Simulation summary

Within rev-vdW-DF2, cyclic surface species [CH(SiI)CHCHCHCH] on the Si termination of TaSi<sub>2</sub>(10-12) is found to have a shortest I-Si distance (adsorbate I, surface Si) of 3.09 angstrom, a shortest Si-Ta distance (adsorbate Si, surface Ta) of 2.60 angstrom, a minimum Si(ads)-Si(surf) bond distance of 2.64 angstrom, a shortest C-Si distance (adsorbate C, surface Si) of 1.93 angstrom, a shortest C-Ta distance (adsorbate C, surface Ta) of 2.77 angstrom and an iodine–silicon bond length in the adsorbate of 2.61 angstrom.